Formula  Space group  System  Method  Result
HfSSe  P3m1  -  DFT-r2SCAN  theoretical smallest direct gap 1.904 eV
MnP-type zirconium monotelluride  Pnma  (100) slab, film 11.1 angstroms in thickness  rVV10  density of states within about 0.2 eV of the Fermi level 0.867 states/eV per atom
ZrV2W3Si3  Amm2  -  PET-OMat-S (machine-learned potential)  transverse speed of sound in a polycrystal 3.091 km/s; elastic Debye temperature 415.1 K
dicalcium nitride  -  film with its surfaces parallel to the (11-20) planes, ca. 9 Å thick, outermost calcium exchanged for barium  DFT-PBEsol  work function 2.02 eV